First-principles data

According to r2SCAN, sodium magnesium fluoride (NaMgF<sub>3</sub>) in #161 has a density of 3.05 g/cm³, an energy above competing phases of 11 meV/atom and a cohesive energy of 4.59 eV/atom. In experiments on NaMgF3 (neighborite, Pnma), the density is 3.058 g/cm³ (X-ray density).